Calculated properties

Compound	Symmetry	Theory	DOS within ~0.2 eV of E_F [states/eV per atom]	Average Fermi velocity [10⁵ m/s]
AgAl3	P4/mmm	r2SCAN meta-GGA	0.284	11.76